Simulation summary

Compound & Space group & Method & Remark & Enthalpy of mixing ΔH_mix from the Fm-3m end members PtFeNi6 and PtFeCo6 [meV/atom] \\
\hline
CoFeNi5Pt & Immm & revPBE & doubtful: it includes the strain energy of another functional's geometry & 2.808 \\